A defect pair of a C vacancy defect and a H interstitial defect in 3C-SiC (F-43m, cubic) was studied in DFT (r2SCAN) (remark: the atom fills the vacancy), where its binding energy for Vac(C) (q = +2) + H(i) (q = +1) → (Vac(C)-H(i)) (q = +3) (positive if bound) equals 0.83 eV. C on O's site next to Nb on Zr's site in monoclinic ZrO2 (P21/c) was studied in hybrid DFT (HSE06) (remark: C_O–Nb_Zr(+7) may not be converged; C_O(+6) may not be converged), where its binding energy for Fermi level at the host's own trapped hole's level (positive if bound) equals -0.80 eV. A defect pair of Ba substituting for Hf and Nb substituting for Hf in monoclinic HfO2 (P2_1/c, monoclinic) was studied in DFT (r2SCAN) (remark: the host may rearrange around Ba_Hf–Nb_Hf(+1); the host may rearrange around Ba_Hf(0)), where its binding energy for Ba(Hf) (q = 0) + Nb(Hf) (q = +1) → (Ba(Hf)-Nb(Hf)) (q = +1) (positive if bound) equals 0.35 eV. A defect pair of Hf substituting for Si and a Li interstitial defect in α-quartz SiO2 was studied in hybrid DFT (HSE06), where its binding energy for p-type limit, E_F = E_v (positive if bound) equals 0.10 eV, its binding energy for E_F = E_v + E_g/2 (positive if bound) equals 0.10 eV and its binding energy for neutral pair from neutral constituents (positive if bound) equals 1.07 eV. Within PBE0, a defect pair of Si substituting for Ge and a H interstitial defect in rutile GeO2 (P4_2/mnm, tetragonal) is found to have a binding energy for Si(Ge) (q = 0) + H(i) (q = +1) → (Si(Ge)-H(i)) (q = +1) (positive if bound) of 0.14 eV. Within PBE0, a defect pair of Ti substituting for Hf and Y substituting for Hf in HfZrO4 (hafnium zirconium oxide) (Pc, monoclinic) (ordered alloy) is found to have a binding energy for Ti(Hf) (q = 0) + Y(Hf) (q = 0) → (Ti(Hf)-Y(Hf)) (q = 0) (positive if bound) of 0.27 eV, a binding energy for Ti(Hf) (q = 0) + Y(Hf) (q = -1) → (Ti(Hf)-Y(Hf)) (q = -1) (positive if bound) of 0.14 eV, a binding energy for Ti(Hf) (q = -1) + Y(Hf) (q = -1) → (Ti(Hf)-Y(Hf)) (q = -2) (positive if bound) of -0.11 eV and a binding energy for Ti(Hf) (q = -2) + Y(Hf) (q = -1) → (Ti(Hf)-Y(Hf)) (q = -3) (positive if bound) of -0.29 eV. Within hybrid DFT (HSE06), a vacancy of In next to interstitial H in InGaZnO4 (P2/m) (an ordered alloy) (remark: the host may rearrange around v_In–H_i(+1); the host may rearrange around v_In(0)) is found to have a binding energy for Vac(In) (q = 0) + H(i) (q = +1) → (Vac(In)-H(i)) (q = +1) (positive if bound) of 1.64 eV. Within hybrid DFT (HSE06), Au on Si's site next to interstitial Si in diamond cubic Si (Fd-3m) is found to have a binding energy for Au(Si) (q = -1) + Si(i) (q = 0) → (Au(Si)-Si(i)) (q = -1) (positive if bound) of 2.87 eV.